* Mg<sub>2</sub>Au<sub>4</sub>Sn in C2/m, no. 12, Ga<sub>Au</sub> defect (next to 8 Au and 6 Mg), 1 in 24: HSE06 (remark: doubtful) substitution energy -0.4 eV
* mullite-type Bi<sub>2</sub>Fe<sub>4</sub>O<sub>9</sub>, As<sub>Bi</sub> defect, 1 in 4: PBEsol (remark: not the ground state; doubtful: the cells may be in different spin or electronic states, so their differences needn't come from the stated change) substitution energy -0.6 eV
* Mg3Zn2 in C2/m, Cu substituting for Zn, 1 in 12: r²SCAN+SOC (remark: doubtful: it includes the strain energy of another functional's geometry) substitution energy 0.0 eV
* orthorhombic perovskite LaGaO<sub>3</sub>, In<sub>Ga</sub> defect, 1 in 8: r²SCAN+rVV10 (remark: doubtful: it includes the strain energy of another functional's geometry) substitution energy 1.4 eV
* BaHgSnS<sub>4</sub> in Ama2, no. 40, K<sub>Ba</sub> defect, 1 in 4: r2SCAN substitution energy 3.9 eV
* orthorhombic MgSnN<sub>2</sub>, vanadium-on-Sn substitution, 1 in 8: HSE06 (remark: doubtful: it includes the strain energy of another functional's geometry) substitution energy -2.4 eV
* SrSc<sub>2</sub>FeO<sub>6</sub> in R-3, no. 148, Ru<sub>Fe</sub> defect, 1 in 4: r²SCAN+rVV10 (remark: doubtful: the cells may differ in a second way, such as a distortion that only some of them made, so their differences needn't come from the stated change) substitution energy -0.4 eV
* Sn<sub>2</sub>Te<sub>3</sub> in R-3m, no. 166, Br<sub>Te</sub> defect (3-fold site), 1 in 21: HSE06 (remark: doubtful: it includes the strain energy of another functional's geometry) substitution energy -0.6 eV
* LaTiNbO6 in C2, N substituting for O (site 2 of 6), 1 in 24: SOGGA (remark: doubtful: it includes the strain energy of another functional's geometry) substitution energy 5.4 eV
* CsRbTe<sub>3</sub> in Cc, no. 9, Sb<sub>Te</sub> defect (5-fold site), 1 in 18: PET-OMat-S (machine-learned potential) substitution energy 0.5 eV
* CsMg<sub>2</sub>Zn<sub>2</sub>As<sub>3</sub> in Pmmm, no. 47, Au<sub>Zn</sub> defect, 1 in 8: optB88-vdW (remark: doubtful: it includes the strain energy of another functional's geometry) substitution energy 0.6 eV
* Cd<sub>2</sub>SnO<sub>4</sub> in Pbam, no. 55, Ir<sub>Cd</sub> defect, 1 in 8: PBEsol substitution energy 3.6 eV
* tetragonal BaTiO<sub>3</sub>, Sr<sub>Ba</sub> defect, 1 in 8: rev-vdW-DF2 (remark: doubtful: it includes the strain energy of another functional's geometry) substitution energy -0.2 eV
* WC-type NbN, Pt<sub>Nb</sub> defect, 1 in 18: PBEsol substitution energy 4.7 eV
* HfTiAsP in P-6m2, no. 187, Na<sub>Hf</sub> defect, 1 in 8: PBEsol substitution energy 2.9 eV
* Np<sub>2</sub>Pd<sub>2</sub>In in P4/mbm, no. 127, Sn<sub>In</sub> defect, 1 in 6: rVV10 (remark: not the ground state; doubtful: it includes the strain energy of another functional's geometry) substitution energy -0.8 eV
* Hf2TiNbSi8 in C222, Ta substituting for Hf, 1 in 8: PBEsol substitution energy 0.1 eV
* Hg<sub>2</sub>SiTe<sub>4</sub> in I-4, no. 82, Ga<sub>Si</sub> defect, 1 in 5: PBEsol substitution energy -0.2 eV
* Co<sub>3</sub>NiAl<sub>4</sub> in P4/mmm, no. 123, Cu<sub>Co</sub> defect (site 2 of 2), 1 in 12: LDA (remark: doubtful: it includes the strain energy of another functional's geometry) substitution energy 1.0 eV
* TiMnCu<sub>4</sub>Ga<sub>2</sub> in P4/mmm, no. 123, Ta<sub>Ti</sub> defect, 1 in 4: r2SCAN substitution energy 1.1 eV
* Mg5Al9 in R-3m, Zn substituting for Al (site 1 of 3), 1 in 36: LDA (remark: doubtful: it includes the strain energy of another functional's geometry) substitution energy -0.2 eV
* Mg<sub>6</sub>RhIn<sub>2</sub> in P31m, no. 157, Cd<sub>In</sub> defect, 1 in 12: rev-vdW-DF2 (remark: doubtful: it includes the strain energy of another functional's geometry) substitution energy 0.1 eV
* K<sub>2</sub>TlInO<sub>4</sub> in P2/m, no. 10, Ga<sub>In</sub> defect, 1 in 4: r2SCAN substitution energy 0.1 eV
* Sr<sub>4</sub>OCl<sub>6</sub> in P6<sub>3</sub>mc, no. 186, Pb<sub>Sr</sub> defect (10-fold site), 1 in 16: r²SCAN+rVV10 substitution energy 4.2 eV